L21 AlCo₂Ti was studied in PBEsol+DMFT, where its largest lasting moment of a d shell in the paramagnet equals 0.355 μB and its largest instantaneous moment of a d shell equals 1.582 μB.
Within PBEsol+DMFT, orthorhombic Co₇RhW (Imm2) is found to have a largest lasting moment of a d shell in the paramagnet of 0.576 μB, a largest instantaneous moment of a d shell of 1.575 μB and a mass enhancement of the quasiparticles of 1.894.
Within PBEsol+DMFT, the (11-20) surface of Hf2ZrVN4 (R3m) (4.7 Å film) is found to have a largest lasting moment of a d shell in the paramagnet of 0.282 μB, a largest instantaneous moment of a d shell of 1.776 μB and a mass enhancement of the quasiparticles of 1.141.
hexagonal Laves phase Fe₂Hf was studied in PBEsol+DMFT, where its largest lasting moment of a d shell in the paramagnet equals 0.935 μB, its largest instantaneous moment of a d shell equals 2.028 μB and its mass enhancement of the quasiparticles equals 2.131.
Within PBEsol+DMFT, a neutral Co-site vacancy in tetragonal CoPRh (P4/nmm) (24-atom cell) is found to have a largest lasting moment of a d shell in the paramagnet of 0.276 μB and a largest instantaneous moment of a d shell of 1.393 μB.
Within PBEsol+DMFT, Nb substituting for Ca in Ca2Al2O5 (Ima2) (1 in 8) is found to have a largest lasting moment of a d shell in the paramagnet of 2.769 μB and a largest instantaneous moment of a d shell of 2.895 μB.
Within PBEsol+DMFT, the (101̄0) surface plane of hexagonal Co₂Ga₃Ti₃ (P6̄2m) (5.7 Å film) is found to have a largest lasting moment of a d shell in the paramagnet of 0.139 μB, a largest instantaneous moment of a d shell of 1.640 μB and a mass enhancement of the quasiparticles of 1.200.
A Ni-on-Sn substitution in chalcopyrite As₂SnZn (1 in 8) was studied in PBEsol+DMFT, where its largest lasting moment of a d shell in the paramagnet equals 0.032 μB and its largest instantaneous moment of a d shell equals 0.631 μB.
tetragonal C₂RuSc (P4/nmm) was studied in PBEsol+DMFT, where its largest lasting moment of a d shell in the paramagnet equals 0.142 μB, its largest instantaneous moment of a d shell equals 1.530 μB and its mass enhancement of the quasiparticles equals 1.126.
Within PBEsol+DMFT, the (001) surface plane of cubic Al₁₂Cr (Im3̄) (3.7 Å film) is found to have a largest lasting moment of a d shell in the paramagnet of 3.480 μB and a largest instantaneous moment of a d shell of 3.701 μB.
Within PBEsol+DMFT, tetragonal N₅Nb₄ (I4/m) is found to have a largest lasting moment of a d shell in the paramagnet of 0.031 μB and a largest instantaneous moment of a d shell of 1.552 μB.
Within PBEsol+DMFT, tetragonal Ag₂AuS₄V (I4̄2m) is found to have a largest lasting moment of a d shell in the paramagnet of 0.111 μB and a largest instantaneous moment of a d shell of 1.766 μB.
A neutral Ga-site vacancy in tetragonal Fe₂GaNi (P4/mmm) (32-atom cell) was studied in PBEsol+DMFT, where its largest lasting moment of a d shell in the paramagnet equals 2.023 μB and its largest instantaneous moment of a d shell equals 2.448 μB.
Within PBEsol+DMFT, Ti6Nb3FeCo2 (Cmmm) is found to have a largest lasting moment of a d shell in the paramagnet of 0.290 μB, a largest instantaneous moment of a d shell of 1.756 μB and a mass enhancement of the quasiparticles of 1.306.
Within PBEsol+DMFT, a neutral Ga-site vacancy in tetragonal GaLaNPd (P4/nmm) (32-atom cell) is found to have a largest lasting moment of a d shell in the paramagnet of 0.018 μB and a largest instantaneous moment of a d shell of 0.730 μB.
Within PBEsol+DMFT, the (100) surface of Pt2NiZn (I4/mmm) (9.7 Å film) is found to have a largest lasting moment of a d shell in the paramagnet of 0.763 μB, a largest instantaneous moment of a d shell of 1.062 μB and a mass enhancement of the quasiparticles of 2.201.
The (101̄0) surface plane of hexagonal Ag₂In₃La₃Rh (P6̄2m) (6.5 Å film) was studied in PBEsol+DMFT, where its largest lasting moment of a d shell in the paramagnet equals 0.042 μB, its largest instantaneous moment of a d shell equals 1.207 μB and its mass enhancement of the quasiparticles equals 1.008.
Within PBEsol+DMFT, Cd substituting for Ag in AgCuFe2O4 (P-6m2) (1 in 4) is found to have a largest lasting moment of a d shell in the paramagnet of 4.738 μB and a largest instantaneous moment of a d shell of 4.763 μB.
Within PBEsol+DMFT, the (101̄0) surface plane of trigonal Co₂Rh₇ (P3̄1m) (7.9 Å film) (remark: not the ground state) is found to have a largest lasting moment of a d shell in the paramagnet of 1.467 μB, a largest instantaneous moment of a d shell of 1.907 μB and a mass enhancement of the quasiparticles of 2.111.
An In-on-Hg substitution in rhombohedral HgMnTe₂ (R3̄m) (1 in 7) was studied in PBEsol+DMFT, where its largest lasting moment of a d shell in the paramagnet equals 3.339 μB and its largest instantaneous moment of a d shell equals 3.530 μB.
Within PBEsol+DMFT, hexagonal CoRu₇ (P6̄m2) is found to have a largest lasting moment of a d shell in the paramagnet of 0.612 μB and a largest instantaneous moment of a d shell of 1.636 μB.
A neutral Rh-site vacancy in cubic Ni₄RhSc (F4̄3m) (24-atom cell) was studied in PBEsol+DMFT, where its largest lasting moment of a d shell in the paramagnet equals 0.209 μB and its largest instantaneous moment of a d shell equals 1.201 μB.
The (0001) surface plane of rhombohedral NiSbSn (R3̄m) (14.1 Å film) was studied in PBEsol+DMFT, where its largest lasting moment of a d shell in the paramagnet equals 0.078 μB, its largest instantaneous moment of a d shell equals 0.975 μB and its mass enhancement of the quasiparticles equals 1.172.
Within PBEsol+DMFT, MnTe2 (Cmcm) is found to have a largest lasting moment of a d shell in the paramagnet of 3.328 μB and a largest instantaneous moment of a d shell of 3.520 μB.
Within PBEsol+DMFT, orthorhombic Ru₂VZn (Immm) is found to have a largest lasting moment of a d shell in the paramagnet of 0.138 μB, a largest instantaneous moment of a d shell of 1.746 μB and a mass enhancement of the quasiparticles of 1.199.
Within PBEsol+DMFT, the (0001) surface plane of trigonal IrO₆Ru₂ (P3̄m1) (8.2 Å film) is found to have a largest lasting moment of a d shell in the paramagnet of 0.244 μB, a largest instantaneous moment of a d shell of 1.355 μB and a mass enhancement of the quasiparticles of 1.258.
Ir4CoRu4 (Imm2) was studied in PBEsol+DMFT, where its largest lasting moment of a d shell in the paramagnet equals 0.297 μB, its largest instantaneous moment of a d shell equals 1.569 μB and its mass enhancement of the quasiparticles equals 1.204.
Within PBEsol+DMFT, a neutral Sb-site vacancy (next to 3 Pt and 1 Sb) in rhombohedral MnPt₃Sb₈ (R3̄) (24-atom cell) (remark: not the ground state) is found to have a largest lasting moment of a d shell in the paramagnet of 3.097 μB and a largest instantaneous moment of a d shell of 3.307 μB.
Within PBEsol+DMFT, an As-on-Co substitution in tetragonal BCo₂ (I4/mcm) (1 in 16) is found to have a largest lasting moment of a d shell in the paramagnet of 0.510 μB and a largest instantaneous moment of a d shell of 1.513 μB.
Within PBEsol+DMFT, cubic BaO₆RuSrTi (F4̄3m) is found to have a largest lasting moment of a d shell in the paramagnet of 1.567 μB and a largest instantaneous moment of a d shell of 1.998 μB.
Within PBEsol+DMFT, the (001) surface plane of orthorhombic AsCoV (Pnma) (3.4 Å film) is found to have a largest lasting moment of a d shell in the paramagnet of 0.681 μB, a largest instantaneous moment of a d shell of 2.025 μB and a mass enhancement of the quasiparticles of 1.723.
tetragonal Co₅Cr₂Ni (I4/mmm) was studied in PBEsol+DMFT, where its largest lasting moment of a d shell in the paramagnet equals 0.785 μB, its largest instantaneous moment of a d shell equals 2.193 μB and its mass enhancement of the quasiparticles equals 1.686.